Within r²SCAN shifted to the HSE06 gap, Li4OCl2 in I4/mmm is found to have a static index of refraction (electronic only) of 1.69, an electronic contribution to the dielectric constant of 2.87, a 589 nm refractive index of 1.71, an optical birefringence (λ → ∞) of 0.000, a birefringence at a wavelength of 589 nm of 0.001 and a V-number of 49. AlGaCu2La in I-4m2 was studied in r²SCAN, where its average La Bader charge equals 1.53 e, its average Cu Bader charge equals -1.12 e, its average Ga Bader charge equals -0.31 e and its average Al Bader charge equals 1.02 e.